crystal	symmetry	system	theory	remark	result
AsH3 adsorbed on bare Cu2O(111)	-	coverage 0.81 per nm², intact	r2SCAN+rVV10	distant slab atoms move, so it may depend on the cell's size; the surface is metastable, as it has a lower form	shortest interfacial As-Cu bond, adsorbate As to substrate Cu 2.25 Å; largest change in d(As–H) from the free to the adsorbed molecule -0.015 Å
CH3 adsorbed on the Ru(10-15) surface	-	-	rev-vdW-DF2	-	nearest-neighbour C_ads–Ru_surf distance 2.14 Å; nearest-neighbour H_ads–Ru_surf distance 2.01 Å; longest carbon-hydrogen bond length in the adsorbate 1.15 Å
vertical stack of monolayer PtS2 (top) and polar monolayer α-In2Se3 (bottom)	-	2×2 on √3×√3 cells, rotated by 30°, the polar layer strained to fit, the polar layer's dipole towards PtS2, which lies on its fourfold side	rev-vdW-DF2 with spin-orbit coupling	not checked against measurements	valence band maximum relative to the vacuum above (at Γ in the supercell's folded zone) -5.487 eV; layer 1 character of the valence-band maximum (bottom layer = 1) 100 %; layer 2 character of the valence-band maximum (bottom layer = 1) 0.00 %; conduction band minimum relative to the vacuum above (at 0.92 of the way from Γ to M in the supercell's folded zone) -4.793 eV; proportion of the conduction-band-edge state localised in layer 1 from the bottom 2 %; proportion of the conduction-band-edge state localised in layer 2 from the bottom 98 %
gas-phase dissociation SiH2(OMe2)⁻ (in loosely held pieces) → SiH(OMe2) + H⁻	-	-	ωB97M-V//ωB97X-D3(BJ)	not checked against measurements	fragmentation energy at 0 K 2.97 eV
the reaction CH3CH2CH2* → CH3CH2CH* + H* on Al-terminated Al3Ta(110)	-	-	r2SCAN+rVV10//rev-vdW-DF2	the same calculation in rev-vdW-DF2 missed its lab check	activation energy (E_a) relative to the adsorbed reactant state 1.52 eV
the second intermediate in the aqueous cleavage of the Si-O bond of SiF3-OSiF3 (a cluster model of SiO2) by HF	-	3 further explicit waters, etchant at 1 mol/L, associative path; at this point: adduct	ωB97M-V/SMD//B3LYP-D4	-	Wiberg index of the scissile Si–O bond to the leaving group 0.52; IAO atomic charge at the Si centre 1.99 e; intrinsic atomic orbital (IAO) charge of the departing oxygen -1.04 e
gas-phase dissociative electron attachment e⁻ + GeCl(NMe2) → Ge(NMe2)⁻ + Cl	-	-	ωB97M-V//ωB97X-D3(BJ)	not checked against measurements; a ground state's spin is unsure	0 K thermochemical threshold energy 3.95 eV
HfO2:Gd (12.5 cat%) in the monoclinic P21/c phase with compensating V_O on 3.12% of sites	-	clamped to the polar phase's (001) plane at -2% biaxial strain, in its own lowest orientation, one quasi-random Hf28Gd4O62 cell	HSE06 on r2SCAN+rVV10 geometries	not checked against measurements; 4f levels left out	calculated band gap (counting any defect levels) 5.4 eV
α-cristobalite SiO2(101) with 4.9 single silanols per nm²	-	reaction Ge-O-H* + Hf(NMe2)4 → Ge-O-Hf(NMe2)3* + HNMe2 (next cycle's ligand exchange; following O-H* + GeCl4 → O-GeCl3* + HCl and then O-GeCl3* + H2O → O-GeCl2(OH)* + HCl and then O-GeCl2(OH)* + H2O → O-GeCl(OH)2* + HCl and then O-GeCl(OH)2* + H2O → O-Ge(OH)3* + HCl; the grafted Ge is bonded to one O of the surface), 1.63 nm² cell	HSE06-D3(BJ)//r2SCAN+rVV10	not checked against measurements; other bonds change too	energy change on going from the separated reactants to the separated products -1.26 eV
dimolybdenum nitride	I4_1/amd	unsupported (001) film with a thickness of 0.4 nm, made, 6 atomic layers	r2SCAN	-	Fermi-level DOS per atom 0.687 states/(eV atom)
reaction Ru(dmbd)(CO)* → Ru(dmbd)* + CO* on Ru/Si-terminated CsCl-type RuSi(110)	-	dmbd: 2,3-dimethylbutadiene	r2SCAN+rVV10//rev-vdW-DF2	the same calculation in rev-vdW-DF2 missed its lab check	activation energy (E_a) relative to the adsorbed reactant state 0.64 eV
molybdenum disilicide	I4/mmm	unsupported (101) film with a thickness of 1.19 nm, made, 12 atomic layers, both faces Si-terminated and cut 0.99 Å above the next Mo layer, 300 K, current along [010]	PBEsol on rescaled r2SCAN geometries	not checked against measurements	ballistic Landauer conductance per width 7.58 G₀/nm; ballistic conductance per unit cross-sectional area 0.497 ×10¹⁵ S/m²; ratio of ballistic conductance per cross-sectional area to that of the bulk 4.22; fraction of bulk conductivity at the same constant scattering time 2.62
gaseous SiFClI2⁺	-	doublet, cation of: chlorofluorodiiodosilane	ωB97X-D3(BJ)	-	interatomic distance d(Si-F) 1.561 Å; interatomic distance d(Si-Cl) 1.969 Å; distance from central Si to ligand I 2.418 Å; chlorine–silicon–fluorine angle 114 °; chlorine–silicon–iodine angle 116 °; fluorine–silicon–iodine angle 112 °
surface reaction SiCl3CH2CHCH2_ads → SiCl2CH2CHCH2_ads + Cl_ads on NiSi(111), Ni/Si termination	-	-	harmonic transition-state theory on RPBE//rev-vdW-DF2	-	log10 of the rate constant of the forward reaction in s⁻¹ at 200 °C 0.5; log10 of the rate constant of the forward reaction in s⁻¹ at 300 °C 2.5; log10 of the rate constant of the forward reaction in s⁻¹ at 400 °C 4.0; log10 of the reverse rate constant in s⁻¹ at 300 °C, per site at unit coverages -5.3; log10 of the reactive sticking coefficient at 300 °C -12.2
an adatom of Ti on free-standing monolayer 2H-WS2	-	-	r2SCAN+rVV10	the same atoms are lower as another defect; such values missed their lab check	ε(1+/0) − E_v 1.31 eV; E_c − ε(1+/0) 0.66 eV; ε(+1/0) vs. vacuum -4.64 eV; ε(0/1−) − E_v 2.28 eV; E_c − ε(0/1−) -0.31 eV; ε(0/-1) vs. vacuum -3.67 eV
InGaZnO4 quenched into the amorphous state at 3 K ps⁻¹	-	O atom (bonded to 2 In and 1 Zn at 1.88 to 2.09 Å), defect-free, quenched sample 8	LAK on r2SCAN geometries	such values missed their lab check; a learned potential made the glass	nuclear quadrupole coupling constant C_Q of ¹⁷O 4.62 MHz